Relaxed structures from a DFT study of interstitial Ta in InAl3As4 (P-43m)

They can include metastable forms and reference structures, such as a clean host or a free molecule. Learned potentials proposed many of the starting structures, and made any amorphous part.

A periodic cell (Al36As48In12Ta, charge +1, atomic moments summing to 1.2 μB), relaxed in r2SCAN:
97
Lattice="5.7807 11.5614 5.7807 5.7807 5.7807 -11.5614 -5.7807 11.5614 -5.7807" pbc="T T T"
Al 2.831 17.202 -14.383
Al 2.879 23.095 -14.436
As 1.445 15.799 -13.005
Al 2.881 20.25 -11.567
In 5.755 11.598 -11.547
Al 2.898 14.436 -11.544
In -0.017 17.362 -11.526
In 5.757 23.159 -11.531
As 4.29 10.038 -10.069
As 1.502 13.058 -10.05
As 4.282 15.839 -10.064
As 1.521 18.859 -10.054
As 4.278 21.607 -10.06
As -1.504 15.816 -10.048
Al 5.799 8.684 -8.66
Al 2.931 11.574 -8.707
Al 0.013 14.453 -8.655
Al 5.791 14.452 -8.674
Al 2.904 17.346 -8.678
Al 0.007 20.229 -8.662
Al 5.786 20.224 -8.674
Al 2.89 23.106 -8.673
Al 5.768 25.993 -8.68
As 1.601 9.955 -7.385
As 4.289 7.27 -7.314
As 7.271 10.065 -7.269
As -1.532 13.101 -7.267
As 4.269 13.077 -7.295
As 1.52 15.838 -7.303
As 7.292 15.83 -7.29
As 4.273 18.853 -7.292
As 1.505 21.616 -7.282
As 7.288 21.608 -7.287
As 4.266 24.62 -7.295
In 0.126 11.361 -5.915
Al -2.992 14.56 -5.895
Al 2.941 8.629 -5.77
In 5.774 11.583 -5.771
Al 8.675 14.446 -5.785
Al 2.874 14.454 -5.79
In 0.015 17.322 -5.797
In 5.775 17.327 -5.8
Al 2.885 20.224 -5.783
Al 8.675 20.218 -5.791
In 5.781 23.12 -5.791
Al 2.893 26 -5.782
As 1.518 7.284 -4.286
As 4.283 10.053 -4.278
Ta -1.437 12.99 -4.344
As -4.243 13.087 -4.275
As 7.3 13.066 -4.271
As -1.505 15.803 -4.272
As 4.275 15.819 -4.289
As 10.07 15.833 -4.287
As 1.504 18.836 -4.278
As 7.3 18.818 -4.297
As 4.279 21.614 -4.285
As -1.539 10.002 -4.244
As 1.475 13.099 -4.249
Al 2.909 5.786 -2.911
Al 0.023 8.655 -2.88
Al 2.876 11.542 -2.895
Al 5.782 14.441 -2.897
Al 2.918 17.348 -2.913
Al 8.673 17.316 -2.898
Al -0.004 20.218 -2.901
Al 5.772 20.185 -2.946
Al 2.895 23.101 -2.879
Al 0.115 14.561 -2.778
As 1.43 4.343 -1.565
As -1.52 7.294 -1.52
As 4.275 7.278 -1.507
As 1.516 10.037 -1.507
As -1.508 13.094 -1.535
As 4.265 13.06 -1.526
As 7.287 15.822 -1.507
As -1.517 18.843 -1.523
As 4.285 18.848 -1.52
As 1.508 21.597 -1.517
As 1.567 15.912 -1.429
Al 2.9 8.658 0.006
In 0.008 11.546 -0.024
In 5.78 11.562 -0.006
Al 2.913 14.428 0.017
In 5.789 17.337 -0.011
Al 2.882 20.215 -0.022
In 0.024 23.107 -0.012
As 1.519 7.275 1.515
As 4.283 10.049 1.496
As 1.503 13.056 1.5
As 7.302 13.053 1.51
As 4.285 15.835 1.496
As 1.522 18.852 1.517
Al 2.895 11.544 2.883
Al 5.767 14.426 2.864
Al 2.893 17.322 2.889
As 4.28 13.056 4.27

A periodic cell (Al36As48In12Ta, charge -1), relaxed in r2SCAN:
97
Lattice="5.7807 11.5614 5.7807 5.7807 5.7807 -11.5614 -5.7807 11.5614 -5.7807" pbc="T T T"
As 1.487 18.878 -15.801
Al 2.826 17.301 -14.388
As 4.237 18.894 -13.053
As 4.26 24.644 -13.069
As 1.477 15.812 -13.033
In 0.003 11.568 -11.564
In 5.778 11.578 -11.556
Al -2.89 14.45 -11.553
Al 2.908 14.442 -11.561
Al 2.868 20.242 -11.567
In 5.762 23.139 -11.551
In -0.005 17.351 -11.546
As 4.288 10.046 -10.064
As 1.515 13.071 -10.062
As 4.283 15.844 -10.063
As 4.266 21.617 -10.055
As -1.497 15.822 -10.048
As 1.506 18.858 -10.044
Al 5.796 8.679 -8.651
Al 2.923 11.571 -8.709
Al 8.658 11.552 -8.654
Al 0.005 14.432 -8.651
Al 5.784 14.455 -8.681
Al 2.889 17.337 -8.677
Al -0.004 20.22 -8.659
Al 5.781 20.232 -8.678
Al 2.886 23.112 -8.664
Al 5.779 26.003 -8.676
Al -2.865 11.559 -8.648
As 1.594 9.962 -7.372
As 4.274 7.28 -7.293
As 7.265 10.08 -7.264
As -1.529 13.107 -7.291
As 4.272 13.081 -7.305
As 1.509 15.839 -7.295
As 7.286 15.834 -7.286
As 4.27 18.852 -7.297
As 1.5 21.614 -7.279
As 7.286 21.618 -7.288
As 4.265 24.631 -7.291
In 0.143 11.419 -5.921
In -0.001 5.796 -5.782
Al 2.925 8.63 -5.753
Al -2.874 8.692 -5.772
In -5.749 11.571 -5.765
In 5.761 11.58 -5.77
Al 2.868 14.433 -5.788
Al -2.94 14.513 -5.812
Al 8.672 14.456 -5.771
In -0.007 17.318 -5.773
In 5.775 17.337 -5.793
Al 2.887 20.223 -5.78
Al 8.679 20.229 -5.788
As 1.511 7.285 -4.262
As 4.278 10.052 -4.265
Ta -1.441 12.996 -4.346
As 1.505 13.113 -4.251
As 7.288 13.071 -4.265
As 4.272 15.826 -4.296
As 10.062 15.839 -4.278
As 1.505 18.846 -4.275
As 7.299 18.828 -4.292
As 4.277 21.614 -4.288
As -1.544 10.057 -4.241
As -1.534 15.868 -4.249
Al 2.905 5.773 -2.894
Al -0.006 8.693 -2.905
Al 2.865 11.566 -2.914
Al 5.774 14.452 -2.891
Al 2.9 17.335 -2.906
Al 8.674 17.327 -2.885
Al 0.003 20.233 -2.885
Al 5.767 20.193 -2.933
Al 0.033 14.516 -2.84
As 1.475 4.297 -1.529
As -1.501 7.292 -1.521
As 4.269 7.283 -1.5
As 1.504 10.061 -1.512
As 4.267 13.064 -1.519
As 7.277 15.834 -1.497
As 1.524 15.867 -1.473
As 4.267 18.85 -1.519
As 1.511 21.616 -1.506
Al 2.884 8.671 -0.004
In -0.02 11.578 -0.035
In 5.777 11.567 -0.002
Al 2.897 14.442 0.006
As 1.512 7.294 1.513
As 4.279 10.052 1.499
As 1.504 13.06 1.504
As 7.298 13.052 1.51
As 4.282 15.835 1.499
As 1.514 18.851 1.504
Al 2.891 11.552 2.886
Al 5.777 14.436 2.879
Al 2.894 17.339 2.887
As 4.275 13.057 4.271

A periodic cell (Al36As48In12Ta, atomic moments summing to 0.6 μB), relaxed in r2SCAN:
97
Lattice="5.7807 11.5614 5.7807 5.7807 5.7807 -11.5614 -5.7807 11.5614 -5.7807" pbc="T T T"
As 1.539 18.845 -15.799
Al 2.791 17.22 -14.346
As 4.237 18.854 -13.099
As 4.267 24.652 -13.063
As 1.436 15.774 -12.988
In 5.769 11.591 -11.551
Al 2.877 20.243 -11.578
Al 2.91 14.425 -11.54
In -0.024 17.356 -11.523
In 5.764 23.153 -11.544
As 4.295 10.038 -10.07
As 4.286 15.846 -10.067
As 1.518 18.855 -10.052
As 4.273 21.611 -10.063
As 1.514 13.051 -10.05
As 7.286 13.082 -10.048
As -1.51 15.819 -10.041
Al 5.809 8.679 -8.657
Al 2.934 11.561 -8.703
Al 0.012 14.44 -8.657
Al 5.781 14.461 -8.674
Al 2.896 17.338 -8.68
Al 0.006 20.222 -8.664
Al 5.784 20.224 -8.681
Al 2.882 23.101 -8.672
Al 5.764 25.984 -8.674
Al 8.653 11.578 -8.646
As 1.596 9.959 -7.365
As 4.286 7.277 -7.301
As 7.273 10.081 -7.271
As -1.541 13.1 -7.316
As 4.269 13.079 -7.297
As 1.508 15.841 -7.292
As 7.284 15.836 -7.285
As 4.272 18.848 -7.299
As 1.501 21.608 -7.279
As 7.289 21.606 -7.291
As 4.261 24.611 -7.29
In 0.161 11.46 -5.935
In 0.007 5.78 -5.784
Al 2.935 8.625 -5.756
Al -2.884 8.693 -5.771
In -5.746 11.568 -5.774
In 5.766 11.587 -5.77
Al 2.878 14.45 -5.785
Al -2.916 14.546 -5.841
Al 8.671 14.462 -5.772
In 0.003 17.334 -5.782
In 5.775 17.338 -5.791
Al 2.891 20.22 -5.784
Al 8.68 20.22 -5.789
In 5.789 23.118 -5.787
Al 2.893 26.002 -5.776
As 1.505 7.287 -4.269
As 4.288 10.049 -4.274
Ta -1.445 12.999 -4.338
As 7.292 13.072 -4.266
As 4.277 15.83 -4.282
As 10.072 15.838 -4.28
As 1.509 18.844 -4.275
As 7.301 18.825 -4.287
As 4.285 21.602 -4.288
As -1.536 10.094 -4.241
As 1.536 13.105 -4.234
As -1.534 15.885 -4.245
Al 2.895 5.776 -2.891
Al 0.001 8.693 -2.893
Al 2.889 11.543 -2.898
Al 5.781 14.449 -2.887
Al 0.065 14.546 -2.861
Al 2.901 17.34 -2.896
Al 8.681 17.323 -2.89
Al 0.002 20.23 -2.894
Al 5.771 20.186 -2.927
Al 2.907 23.1 -2.889
As 1.458 4.306 -1.527
As -1.507 7.294 -1.525
As 4.273 7.284 -1.506
As 1.514 10.052 -1.505
As 4.273 13.059 -1.517
As 7.291 15.83 -1.502
As 1.529 15.874 -1.456
As 4.272 18.853 -1.502
As 1.511 21.611 -1.511
Al 2.897 8.666 0.004
In -0.008 11.572 -0.037
In 5.783 11.564 -0.004
Al 2.903 14.432 0.009
As 4.282 10.057 1.499
As 1.505 13.055 1.5
As 7.299 13.05 1.508
As 4.285 15.83 1.499
As 1.521 18.852 1.513
Al 2.892 11.547 2.888
Al 5.778 14.428 2.877
Al 2.896 17.326 2.889
As 4.281 13.054 4.272

A periodic cell (Al36As48In12Ta, charge +2, atomic moments summing to 1.8 μB), relaxed in r2SCAN:
97
Lattice="5.7807 11.5614 5.7807 5.7807 5.7807 -11.5614 -5.7807 11.5614 -5.7807" pbc="T T T"
Al 2.755 17.233 -14.315
As 4.251 13.094 -13.087
As 4.265 18.849 -13.075
As 4.254 24.627 -13.079
As 1.417 15.769 -12.977
Al 2.86 20.256 -11.556
In 5.749 11.615 -11.55
Al 2.892 14.429 -11.523
In -0.033 17.361 -11.508
In 5.75 23.171 -11.524
As 4.29 10.046 -10.075
As 4.271 15.841 -10.052
As 4.27 21.61 -10.059
As 1.485 13.055 -10.04
As 7.291 13.061 -10.041
As -1.521 15.814 -10.038
As 7.279 18.848 -10.043
As 1.508 18.859 -10.047
As 7.3 24.651 -10.038
Al 2.932 11.576 -8.71
Al 5.781 14.454 -8.665
Al 8.662 17.323 -8.669
Al 2.898 17.353 -8.67
Al 5.772 20.231 -8.663
Al 2.876 23.104 -8.668
Al 8.659 23.112 -8.663
Al 5.742 25.986 -8.675
Al 5.78 8.691 -8.645
Al 8.638 11.546 -8.64
Al 0.004 14.457 -8.647
As 1.62 9.931 -7.405
As 4.281 7.267 -7.302
As 7.257 10.066 -7.263
As 4.259 13.077 -7.286
As 1.512 15.84 -7.297
As 7.279 15.828 -7.284
As 4.262 18.858 -7.282
As 10.036 18.852 -7.291
As 1.493 21.614 -7.279
As 7.276 21.615 -7.28
As 4.245 24.621 -7.289
As -1.532 13.074 -7.228
In 0.179 11.389 -5.965
Al -3.026 14.583 -5.877
Al 2.935 8.624 -5.756
In 5.768 11.592 -5.761
Al 8.66 14.448 -5.781
Al 2.868 14.46 -5.788
In 5.761 17.325 -5.797
In 0.027 17.353 -5.811
Al 2.875 20.232 -5.776
Al 8.657 20.226 -5.78
In 5.765 23.126 -5.791
As 1.49 7.297 -4.275
As -1.517 10.124 -4.268
As 4.275 10.057 -4.276
Ta -1.46 13.017 -4.325
As -4.27 13.062 -4.269
As 1.445 13.07 -4.258
As 7.292 13.071 -4.262
As -1.506 15.831 -4.275
As 4.26 15.822 -4.277
As 10.051 15.834 -4.276
As 1.497 18.843 -4.266
As 7.281 18.821 -4.291
As 4.267 21.624 -4.275
Al 2.893 5.797 -2.908
Al 0.007 8.691 -2.877
Al 5.776 8.673 -2.876
Al 2.877 11.534 -2.875
Al 5.773 14.445 -2.889
Al 8.657 17.324 -2.891
Al 2.909 17.358 -2.9
Al -0.019 20.221 -2.897
Al 5.751 20.185 -2.942
Al 2.866 23.098 -2.877
Al 0.1 14.578 -2.758
As 1.416 4.347 -1.569
As 4.259 7.283 -1.503
As 1.511 10.041 -1.492
As 4.256 13.065 -1.519
As 7.274 15.83 -1.503
As 4.269 18.864 -1.496
As 1.486 21.605 -1.508
As 1.564 15.913 -1.416
Al 2.896 8.661 0.02
In 0.026 11.535 0.016
In 5.772 11.56 -0.002
Al 2.91 14.428 0.031
Al 8.654 14.443 0.002
In 5.777 17.34 -0.004
Al 2.872 20.25 -0.007
As 4.274 10.056 1.505
As 7.286 13.06 1.518
As 4.27 15.847 1.505
Al 5.746 14.43 2.865
In 5.754 11.539 5.753

A periodic cell (Al18As24In6Ta, charge +3, atomic moments summing to 1.1 μB), relaxed in r2SCAN with forces of up to 0.13 eV/Å left:
49
Lattice="-5.7807 -5.7807 5.7807 -5.7807 5.7807 5.7807 -5.7807 0 -11.5614" pbc="T T T"
Al -8.664 -0.021 -8.675
As -10.048 -1.505 -7.289
As -7.315 1.53 -7.314
As -10.05 4.271 -7.261
Al -8.784 -2.911 -5.77
In -5.74 0.251 -5.787
Al -8.673 2.89 -5.788
As -13.035 -1.512 -4.286
As -7.237 -1.467 -4.274
As -10.033 1.477 -4.297
As -13.053 4.272 -4.268
As -10.07 -4.302 -4.244
Al -11.532 2.874 -2.989
Al -11.568 -2.891 -2.893
Al -2.843 -0.021 -2.863
Al -8.714 0.057 -2.817
Al -5.743 -2.908 -2.746
As -7.259 -4.302 -1.452
As -9.998 -1.567 -1.522
As -4.223 -1.507 -1.478
As -13.074 1.485 -1.494
As -7.225 1.476 -1.502
As -10.028 4.335 -1.504
Al -8.62 -2.894 0.037
In -11.526 -0.195 0.009
In -5.72 -0.008 0.027
Ta -11.52 2.881 -0.001
Al -8.526 2.872 0.006
As -13.066 -1.561 1.542
As -7.228 -1.514 1.498
As -10.015 1.485 1.544
As -4.241 1.5 1.517
As -7.245 4.274 1.524
As -9.981 -4.247 1.566
Al -14.343 0.068 2.833
Al -11.512 -2.889 2.926
Al -5.767 -2.915 2.913
Al -5.741 2.871 2.889
Al -8.542 -0.095 2.98
As -7.264 -4.286 4.289
As -10.027 -1.509 4.301
As -7.263 1.521 4.277
Al -8.644 -2.917 5.79
In -11.501 -0.016 5.815
In -5.782 -0.014 5.764
Al -8.639 2.872 5.798
In -5.781 5.769 5.776
As -10.022 1.517 7.311
Al -8.731 -0.096 8.597

A periodic cell (Al18As24In6Ta, charge +3, atomic moments summing to 1 μB), relaxed in r2SCAN with forces of up to 0.13 eV/Å left:
49
Lattice="-5.7807 -5.7807 5.7807 -5.7807 5.7807 5.7807 -5.7807 0 -11.5614" pbc="T T T"
Al -8.649 -0.024 -8.634
As -10.025 -1.565 -7.311
As -7.287 1.483 -7.267
As -10.041 4.249 -7.254
Al -8.687 -2.946 -5.765
In -5.804 -0.04 -5.794
Al -8.662 2.849 -5.769
In -11.541 5.737 -5.76
In -11.387 -0.173 -5.644
As -10.065 -4.313 -4.27
As -13.076 -1.531 -4.256
As -7.329 -1.506 -4.298
As -10.045 1.505 -4.243
As -13.039 4.276 -4.234
Al -11.569 -2.951 -2.891
Al -5.963 -2.947 -2.914
Al -14.45 -0.043 -2.87
Al -8.689 -0.028 -2.884
Al -2.861 0.128 -2.916
Al -11.568 2.851 -2.872
Al -5.8 2.857 -2.903
As -7.351 -4.329 -1.472
As -10.035 -1.566 -1.53
As -4.312 -1.508 -1.463
As -13.09 1.492 -1.51
As -7.293 1.47 -1.518
As -10.082 4.251 -1.503
In -11.694 -0.178 -0.157
Al -8.667 2.882 -0.084
Al -8.711 -2.923 0.018
In -5.887 0.077 0.119
As -7.206 4.348 1.43
As -10.107 -4.299 1.485
As -7.274 -1.586 1.5
As -13.081 -1.532 1.533
As -10.168 1.41 1.466
As -4.243 1.466 1.525
Al -5.793 -2.927 2.932
Al -8.663 -0.164 2.899
Al -14.487 -0.04 2.883
Ta -8.659 2.836 2.884
Al -5.684 2.877 2.897
As -7.261 -4.299 4.33
As -10.055 -1.606 4.285
As -7.237 1.409 4.395
In -11.421 0.079 5.641
Al -8.648 -2.924 5.81
Al -8.645 2.841 5.959
As -10.086 1.455 7.343

A periodic cell (Al18As24In6Ta, charge -1), relaxed in r2SCAN with forces of up to 0.42 eV/Å left:
49
Lattice="-5.7807 -5.7807 5.7807 -5.7807 5.7807 5.7807 -5.7807 0 -11.5614" pbc="T T T"
As -10.025 -1.54 -7.308
As -7.322 1.467 -7.317
Al -8.587 -3.022 -5.93
In -5.667 0.048 -5.909
In -11.502 -0.041 -5.773
Al -8.654 2.82 -5.803
As -10.409 -4.294 -4.32
As -7.25 -1.169 -4.265
As -10.067 1.533 -4.289
Ta -8.262 -3.326 -3.341
Al -11.664 -2.852 -2.88
Al -2.872 -0.027 -2.913
Al -5.764 2.82 -2.903
Al -11.551 2.906 -2.943
Al -8.705 0.091 -2.84
As -12.979 1.412 -1.68
As -9.963 -1.621 -1.61
As -9.999 4.244 -1.558
As -4.248 -1.535 -1.529
As -7.264 1.532 -1.468
As -7.255 -4.289 -1.191
In -5.772 -0.045 -0.043
Al -8.624 2.904 0.004
Al -8.688 -2.846 0.088
In -12.344 0.814 0.791
As -12.946 -1.675 1.382
As -10.04 -4.308 1.519
As -7.237 -1.495 1.535
As -9.888 1.442 1.469
As -4.271 1.468 1.46
As -7.244 4.255 1.522
Al -14.331 -0.143 2.751
Al -2.892 -0.028 2.848
Al -11.445 2.796 2.818
Al -5.761 -2.912 2.879
Al -8.591 -0.01 2.907
Al -5.76 2.832 2.871
As -7.275 -4.308 4.235
As -10 -1.566 4.219
As -4.212 4.21 4.213
As -7.239 1.478 4.307
In -5.806 5.643 5.642
Al -8.645 -2.943 5.751
In -11.443 -0.122 5.795
Al -8.666 2.859 5.766
As -7.319 -1.501 7.219
As -7.301 4.254 7.247
As -10.053 1.489 7.277
Al -8.662 -0.016 8.602

A periodic cell (Al18As24In6Ta, charge +5), relaxed in HSE06 with forces of up to 0.18 eV/Å left:
49
Lattice="-5.7807 -5.7807 5.7807 -5.7807 5.7807 5.7807 -5.7807 0 -11.5614" pbc="T T T"
As -7.312 -1.507 -10.02
As -7.379 1.478 -7.273
Al -8.685 -2.89 -5.99
In -5.618 0.176 -5.956
Al -8.723 2.897 -5.785
As -10.096 -4.313 -4.308
As -7.244 -1.467 -4.318
As -10.101 1.511 -4.318
Al -11.786 -2.889 -2.903
Ta -8.672 -2.879 -2.891
Al -2.861 -0.001 -2.861
Al -8.676 0.207 -2.888
Al -11.567 2.897 -2.937
Al -5.783 2.895 -2.846
As -13.051 1.483 -1.582
As -7.254 -4.31 -1.469
As -10.105 -1.47 -1.457
As -4.236 -1.479 -1.462
As -7.247 1.512 -1.462
As -10.077 4.2 -1.483
In -5.754 -0.004 0.016
Al -8.622 2.898 0.008
Al -8.662 -2.888 0.212
In -11.722 0.179 0.17
As -13.047 -1.578 1.481
As -7.243 -1.474 1.533
As -9.965 1.48 1.496
As -4.293 1.519 1.499
As -7.313 4.272 1.534
As -10.08 -4.3 1.579
Al -2.944 0 2.845
Al -5.785 -2.907 2.889
Al -14.452 -0.195 2.89
Al -8.62 -0.001 2.935
Al -11.344 2.891 2.903
Al -5.786 2.87 2.888
As -10.028 -1.515 4.237
As -4.32 -1.478 4.244
As -7.301 -4.23 4.271
As -7.275 1.52 4.282
In -5.97 5.592 5.588
Al -8.701 -2.909 5.785
In -5.806 -0.003 5.757
Al -8.643 2.873 5.781
In -11.368 -0.188 5.965
As -7.325 -1.476 7.239
As -10.045 1.55 7.293
Al -8.703 -0.003 8.638
As -10.029 -1.517 10.022

A periodic cell (Al18As24In6Ta, charge +4, net moment 1 μB), relaxed in HSE06:
49
Lattice="-5.7807 -5.7807 5.7807 -5.7807 5.7807 5.7807 -5.7807 0 -11.5614" pbc="T T T"
As -7.306 -1.509 -10.028
As -7.357 1.486 -7.279
Al -8.686 -2.86 -5.944
In -5.633 0.147 -5.938
Al -8.716 2.888 -5.784
As -10.109 -4.329 -4.314
As -7.209 -1.469 -4.336
As -10.092 1.503 -4.304
Al -11.748 -2.876 -2.907
Ta -8.674 -2.881 -2.887
Al -2.867 -0.006 -2.872
Al -8.668 0.155 -2.895
Al -11.573 2.887 -2.928
Al -5.78 2.889 -2.853
As -13.071 1.495 -1.56
As -7.24 -4.332 -1.464
As -4.239 -1.483 -1.466
As -7.258 1.507 -1.473
As -10.076 4.196 -1.488
As -10.123 -1.473 -1.438
In -5.758 -0.001 0.01
Al -8.63 2.892 0.01
In -11.713 0.153 0.148
Al -8.663 -2.871 0.178
As -13.053 -1.577 1.488
As -7.246 -1.474 1.531
As -9.986 1.483 1.501
As -4.288 1.514 1.5
As -7.301 4.274 1.521
As -10.069 -4.294 1.562
Al -5.783 -2.903 2.892
Al -14.452 -0.182 2.898
Al -8.633 -0.004 2.926
Al -2.929 0 2.853
Al -11.383 2.917 2.888
Al -5.786 2.871 2.886
As -10.032 -1.519 4.244
As -4.315 -1.473 4.248
As -7.307 -4.237 4.264
As -7.283 1.519 4.277
In -5.938 5.634 5.62
Al -8.695 -2.908 5.785
In -5.806 0.004 5.758
Al -8.649 2.874 5.783
In -11.394 -0.14 5.926
As -7.322 -1.474 7.243
As -10.04 1.545 7.303
Al -8.699 -0.006 8.652
As -10.038 -1.521 10.031

A periodic cell (Al18As24In6Ta, charge +3, net moment 2 μB), relaxed in HSE06 with forces of up to 0.18 eV/Å left:
49
Lattice="-5.7807 -5.7807 5.7807 -5.7807 5.7807 5.7807 -5.7807 0 -11.5614" pbc="T T T"
As -7.306 -1.485 -10.001
As -7.313 1.55 -7.253
Al -8.861 -2.675 -5.836
In -5.784 0.078 -5.77
Al -8.723 2.941 -5.769
As -10.034 -4.273 -4.271
As -7.287 -1.487 -4.271
As -10.096 1.546 -4.253
As -13.088 -1.454 -4.244
Al -11.619 -2.882 -2.908
Al -8.672 0.078 -2.904
Al -2.873 0.074 -2.873
Al -11.618 2.894 -2.852
Al -14.5 0.001 -2.833
Al -5.713 -2.676 -2.71
As -9.913 -1.632 -1.65
As -7.261 -4.272 -1.523
As -7.318 1.548 -1.485
As -4.196 -1.39 -1.394
As -10.153 4.223 -1.41
As -13.103 1.505 -1.343
In -11.386 -0.236 -0.187
Al -8.653 -2.891 0.046
In -5.816 0.064 0.044
Al -8.702 2.903 0.05
As -10.081 -4.23 1.538
As -7.325 -1.46 1.515
As -13.074 -1.41 1.506
Ta -13.017 1.47 1.452
As -10.217 1.507 1.514
As -4.303 1.552 1.529
As -7.335 4.301 1.529
Al -5.843 -2.884 2.888
Al -11.575 -2.836 2.935
Al -8.743 -0.001 2.919
Al -2.901 0.07 2.886
Al -5.83 2.903 2.9
Al -14.582 -0.101 3.036
As -4.388 -1.386 4.203
As -7.285 -4.24 4.336
As -10.065 -1.505 4.31
As -7.358 1.532 4.259
As -4.315 4.272 4.282
Al -8.683 -2.866 5.825
In -11.534 -0.035 5.833
In -5.854 0.07 5.798
Al -8.668 2.884 5.838
In -5.809 5.741 5.776
As -10.076 1.525 7.331

A periodic cell (Al18As24In6Ta, charge +2, net moment 3 μB), relaxed in HSE06 with forces of up to 0.16 eV/Å left:
49
Lattice="-5.7807 -5.7807 5.7807 -5.7807 5.7807 5.7807 -5.7807 0 -11.5614" pbc="T T T"
As -7.296 -1.479 -10.009
As -7.314 1.544 -7.247
Al -8.839 -2.733 -5.871
In -5.806 0.051 -5.751
Al -8.705 2.947 -5.761
As -10.06 -4.269 -4.263
As -7.304 -1.508 -4.259
As -10.082 1.547 -4.256
As -13.09 -1.468 -4.243
Al -11.611 -2.888 -2.895
Al -8.67 0.062 -2.901
Al -2.88 0.063 -2.879
Al -11.611 2.886 -2.857
Al -5.68 -2.735 -2.736
As -9.946 -1.602 -1.618
As -7.274 -4.268 -1.503
As -7.311 1.55 -1.495
As -4.214 -1.392 -1.4
As -13.121 1.52 -1.407
As -10.155 4.223 -1.406
In -11.406 -0.161 -0.167
Al -8.664 -2.893 0.037
In -5.822 0.061 0.044
Al -8.696 2.893 0.044
As -10.086 -4.237 1.533
As -7.328 -1.466 1.517
As -13.091 -1.405 1.527
Ta -13.039 1.478 1.475
As -10.152 1.52 1.535
As -4.302 1.55 1.529
As -7.324 4.299 1.521
Al -5.836 -2.878 2.886
Al -11.578 -2.833 2.918
Al -8.726 0.008 2.925
Al -2.901 0.061 2.891
Al -5.822 2.909 2.905
Al -14.597 -0.083 3.045
As -4.386 -1.39 4.219
As -7.291 -4.243 4.319
As -10.066 -1.502 4.304
As -7.341 1.537 4.277
As -4.306 4.276 4.286
Al -8.684 -2.868 5.816
In -11.543 -0.018 5.814
In -5.846 0.065 5.813
Al -8.669 2.9 5.836
In -5.799 5.762 5.776
As -10.078 1.526 7.32
Al -8.718 0.006 8.715

A periodic cell (Al18As24In6Ta, charge +1, net moment 2 μB), relaxed in HSE06 with forces of up to 0.16 eV/Å left:
49
Lattice="-5.7807 -5.7807 5.7807 -5.7807 5.7807 5.7807 -5.7807 0 -11.5614" pbc="T T T"
As -7.278 -1.49 -10.035
As -7.295 1.517 -7.276
Al -8.811 -2.758 -5.887
In -5.803 0.017 -5.754
Al -8.693 2.898 -5.787
In -11.543 5.77 -5.776
As -10.047 -4.24 -4.276
As -7.298 -1.539 -4.265
As -10.078 1.524 -4.265
Al -11.595 -2.889 -2.91
Al -8.657 0.036 -2.911
Al -2.859 0.044 -2.888
Al -11.587 2.89 -2.864
Al -5.674 -2.758 -2.752
Al -14.471 0.014 -2.85
As -9.963 -1.59 -1.601
As -7.264 -4.243 -1.509
As -7.304 1.53 -1.493
As -4.212 -1.399 -1.415
As -13.11 1.542 -1.434
As -10.115 4.252 -1.445
In -11.46 -0.205 -0.12
Al -8.653 -2.895 0.026
In -5.818 0.042 0.041
Al -8.694 2.897 0.027
As -10.059 -4.266 1.517
As -13.102 -1.541 1.54
As -7.321 -1.475 1.525
Ta -13.025 1.446 1.461
As -10.137 1.545 1.526
As -4.291 1.538 1.517
As -7.3 4.287 1.51
Al -11.553 -2.883 2.911
Al -5.815 -2.886 2.879
Al -8.731 0.019 2.899
Al -2.885 0.041 2.87
Al -5.805 2.902 2.901
Al -14.514 -0.106 2.966
As -4.367 -1.397 4.213
As -7.27 -4.258 4.308
As -10.062 -1.506 4.287
As -7.332 1.525 4.269
As -4.285 4.272 4.278
Al -8.678 -2.878 5.795
In -11.554 -0.011 5.784
In -5.84 0.048 5.803
Al -8.665 2.895 5.82
As -7.313 -1.48 7.304
As -10.068 1.51 7.303

A periodic cell (Al18As24In6Ta, net moment 1 μB), relaxed in HSE06 with forces of up to 0.15 eV/Å left:
49
Lattice="-5.7807 -5.7807 5.7807 -5.7807 5.7807 5.7807 -5.7807 0 -11.5614" pbc="T T T"
As -7.298 -1.499 -10.042
As -7.297 1.53 -7.285
Al -8.745 -2.756 -5.824
In -5.794 0.039 -5.761
Al -8.686 2.907 -5.778
In -11.543 5.768 -5.76
As -10.054 -4.258 -4.261
As -7.308 -1.45 -4.252
As -10.091 1.543 -4.261
Al -11.585 -2.886 -2.919
Al -14.46 0.009 -2.858
Al -2.871 0.033 -2.889
Al -8.67 0.064 -2.897
Al -11.61 2.89 -2.854
Al -5.73 -2.755 -2.826
As -9.97 -1.577 -1.593
As -7.278 -4.26 -1.514
As -13.121 1.531 -1.453
As -7.304 1.547 -1.48
As -4.24 -1.431 -1.448
As -10.117 4.251 -1.445
In -11.459 -0.177 -0.114
Al -8.637 -2.893 0.013
In -5.816 0.03 0.024
Al -8.702 2.898 0.042
As -10.047 -4.251 1.516
As -13.102 -1.522 1.539
As -7.3 -1.49 1.53
Ta -13.029 1.458 1.463
As -10.109 1.534 1.537
As -4.294 1.526 1.515
As -7.294 4.282 1.518
Al -11.561 -2.873 2.899
Al -5.798 -2.896 2.888
Al -8.717 0.012 2.889
Al -2.89 0.031 2.883
Al -5.803 2.895 2.908
Al -14.52 -0.101 2.962
As -4.337 -1.432 4.244
As -7.271 -4.272 4.303
As -10.059 -1.507 4.284
As -7.323 1.512 4.279
As -4.284 4.274 4.279
Al -8.679 -2.89 5.788
In -11.569 -0.011 5.773
In -5.819 0.035 5.807
Al -8.678 2.888 5.808
As -7.314 -1.491 7.292
As -10.07 1.498 7.296
